{"formula": "a-InGaZnO₄ at a low density of 4.75 g/cm³", "case": "O atom (bonded to 1 In and 2 Ga at 1.83 to 2.12 Å), defect-free, quenched sample 1", "xc": "LAK on r2SCAN geometries", "remark": "such values missed their lab check; a learned potential made the glass", "quadrupole coupling C_Q of ¹⁷O [MHz]": 5.87}